Ba2SnO4, (001) film, about 13 Å thick, with Pb for the outermost Ba by HSE -> ionization energy 5.92 eV
CdI2-type HfS₂, freestanding sheet, 5-layer stack by HSE06@PBE -> ionization energy 6.76 eV
ordered AlSb₀.₅P₀.₅ (112̄0) (space group R3m), 8.2 Å thin film by GGA-PBEsol -> ionization energy 5.18 eV
ordered CdSe₀.₂Te₀.₈ (010) (space group R3m), 6.8 Å thin film by LDA -> ionization energy 5.50 eV
B₃AlN₄ (112̄0) (space group P3m1), 6.7 Å thin film by GGA-PBEsol -> ionization energy 5.41 eV
orthorhombic GaLiS₂ (100), 16.4 Å thin film by BLYP -> ionization energy 5.81 eV
LiI (space group Fm-3m), (110) surface, 8.5 Å film by PBEsol+D3 -> ionization energy 5.56 eV; vs expt.: LiI (Fm-3m): ionisation energy 7.3 eV (photoemission threshold)
TiO₂(B) (space group C2/m), (100) facet, 17.3 Å thin film by HSE -> ionization energy 8.54 eV; vs expt.: TiO2 (phase not stated): ionisation energy 7.3 eV